DFT results

[r2SCAN+rVV10] Cmcm CaSO4(100) on P3121 Te(10-10): work of separation = 0.27 J/m², shortest distance across = 3.40 Å, interface dipole = 0.43 eV